Compound & Symmetry & Functional & Total magnetic moment per atom [Bohr magnetons per atom] \\
\hline
orthorhombic LiCs2AsS4 & #70 & r2SCAN+rVV10 & 0.0 \\
rhombohedral Pt7Yb2Rb2 & #166 & r²SCAN & 0.1 \\